Formula; Case; Method; Remark; pre-reaction adsorption energy, negative for a bound state [eV]; E_rxn at the best site found, isolated reactants to isolated products [eV]
clean amorphous InGaZnO4 surface; "etch step *Zn + *OH + HF(g) → *Zn-F + H2O(g) (HF turning OH into H2O, with its F going to Zn; once the site has reacted with 1 HF), 1.16 nm² cell"; r2SCAN+rVV10; "not checked against measurements; one patch of a glass that a learned potential made"; -0.27; 0.26